{"formula": "Au3Sr2Ge", "sg": "R-3m", "xc": "optB88-vdW", "density of states within about 0.2 eV of the Fermi level [states/eV per atom]": 0.405}
{"formula": "AgY2C", "sg": "R-3m", "xc": "r²SCAN", "resistivity times mean free path, ρλ (in the basal plane) [10⁻¹⁶ Ω m²]": 11.97, "resistivity times mean free path, ρλ (along c) [10⁻¹⁶ Ω m²]": 18.97}
{"formula": "Nb3SeO8", "sg": "C2/m", "xc": "r²SCAN+D3(BJ)", "mean distance from the O site to its 3 nearest neighbours [Å]": 2.104}
{"formula": "SnGaAg", "sg": "Fmmm", "xc": "HSE06", "density of states within about 0.2 eV of the Fermi level [states/eV per atom]": 0.336}
{"formula": "O1-NiO2", "sg": "P-3m1", "case": "ε_[1-100] = -1.6%, uniaxial", "xc": "HSE06+D3", "lattice constant a [Å]": 2.731, "density [g/cm³]": 5.005, "mean distance to the nearest neighbour [Å]": 1.836, "shortest distance from Ni to its first shell of neighbours [Å]": 1.836, "longest distance from Ni to its first shell of neighbours [Å]": 1.845, "mean transverse strain [%]": 0.482}
{"formula": "FeBa2O3", "sg": "Immm", "xc": "LDA", "volume [Å³/atom]": 16}
{"formula": "Cs3FrBr4", "sg": "Cmmm", "xc": "PET-MAD-S 1.6 (machine-learned potential)", "volume [Å³/atom]": 50}
{"formula": "K2SBr6", "sg": "Fm-3m", "xc": "r²SCAN", "energy of formation [eV/atom]": -1.0}
{"formula": "Al3Ga3Te2SeS3", "sg": "P31m", "xc": "mTASK", "remark": "doubtful", "hole mass (harmonic mean over directions) [m_e]": 0.311}
{"formula": "BCl", "sg": "P4_2/nmc", "case": "under 1 GPa", "xc": "r²SCAN+D3(BJ)", "lowest optical phonon at the zone centre (negative if imaginary) [cm⁻¹]": 31.58}
{"formula": "SnBaLiNaO4", "sg": "I-4", "xc": "r²SCAN", "hole mass (harmonic mean over directions) [m_e]": 2.047, "highest zone-centre vibration of the computed cell [cm⁻¹]": 640.5, "energy of mixing from Li2BaSnO4 and Na2BaSnO4 in the I-42m structure [meV/atom]": -13.02}
{"formula": "PtNi3Ta6", "sg": "Amm2", "xc": "r²SCAN", "energy of formation [eV/atom]": -0.3}
{"formula": "Na2O", "sg": "P42/mnm", "xc": "PBEsol", "highest zone-centre vibration of the computed cell [cm⁻¹]": 382.5}
{"formula": "Mg2BaO3", "sg": "Immm", "xc": "GW (G0W0@PBEsol)", "calculated smallest direct gap [eV]": 5.224}
{"formula": "LaCa2Ba", "sg": "P4/mmm", "xc": "PBEsol", "remark": "without LO-TO splitting", "top optical phonon [cm-1]": 147}
{"formula": "PbRhTiLi", "sg": "F-43m", "xc": "MS2", "calculated band gap [eV]": 1.1}